DFT results

ZnTaNi2 (P4/mmm); mBEEF; energy of formation: -0.23 eV per atom
MgCaRb₂Sb₂ (#115), +1% uniaxial strain along [001]; GW (G₀W₀@PBEsol); theoretical smallest direct gap: 1.840 eV